DFT results

* glassy In₂O₃, O atom (bonded to 3 In at 2.08 to 2.22 Å), defect-free, melt-quenched sample 4: LAK on r²SCAN geometries (remark: such values missed their lab check; a learned potential made the glass) NQCC C_Q for ¹⁷O 3.92 MHz
* amorphous phase of In-Ga-Zn-O with 4:2:3 cation stoichiometry, O atom (bonded to 3 In and 1 Ga; 3.94 Å from the defect) (the higher in coupling of 2 such) at an O vacancy holding two H (charge +2; as one H on metal and a hydroxyl; the missing O was bonded to 4 In; nearest metals In at 2.1 Å, In at 2.3 Å, In at 2.6 Å, In at 2.6 Å and In at 3.3 Å): HSE06 on r²SCAN geometries (remark: such values missed their lab check; a learned potential made the glass) NQCC C_Q for ¹⁷O 1.59 MHz